Computed values

With r²SCAN+rVV10, we obtain for MgCd2ZnSe4 (space group I-42m) a bulk modulus K of 56 GPa.